Compound & System & Functional & Remark & Result \\
\hline
InP (110) surface, bare before adsorption, with 16.3 × 10¹⁴ Cl atoms/cm² adsorbed & 1.47 nm² supercell & RPBE//r2SCAN+rVV10 & a rebuilt layer, which a real surface needn't reach; r2SCAN+rVV10 missed its lab check on level shifts & surface-modification-induced change in vacuum level relative to the electrostatic potential at the slab center 1.44 eV \\
decomposition of adsorbed BC to B and C adatoms on the Rh(211) facet & - & harmonic transition-state theory on r2SCAN+rVV10//rev-vdW-DF2 & the same calculation in rev-vdW-DF2 missed its lab check on barriers; the slab's lower magnetic state isn't used & log10 k_fwd (s⁻¹) at 200 °C 7.2; log10 k_fwd (s⁻¹) at 300 °C 8.2; log10 k_fwd (s⁻¹) at 400 °C 8.9; log10 kb (s⁻¹ per site, unit coverages) at 300 °C 0.1 \\
gaseous Mn(MeCp) & name: (methylcyclopentadienyl)manganese & CCSD(T)//ωB97X-D3(BJ) & - & ionisation energy (vertical) 6.95 eV; adiabatic ionisation potential (AIP) 6.72 eV \\
clean Ru(0001) & reaction RuCpEt(CO)2 → Ru(C5H5)Et(CO)* + CO* (RuCpEt(CO)2 = dicarbonyl(cyclopentadienyl)(ethyl)ruthenium) at a full inhibitor layer of butanethiol (bound by BuSH → C4H9S* + ½ H2; 5.7 per nm²), less one molecule per cell,, surface cell area 1.57 nm², p = 10 Pa & transition-state theory on rev-vdW-DF2//r2SCAN+rVV10 & not checked against measurements; from a constrained structure, not a true saddle; the inhibitors move aside, over an unknown barrier; the product can fall back, so it assumes a further step that takes 1 s; the top may be a constrained point on the way into the layer; with estimated vibrations & log₁₀ of the net reaction rate per surface site (s⁻¹) at 150 °C, side reactions ignored -15.7; log₁₀ of the net reaction rate per surface site (s⁻¹) at 250 °C, side reactions ignored -13.2; log₁₀ of the net reaction rate per surface site (s⁻¹) at 350 °C, side reactions ignored -12.3 \\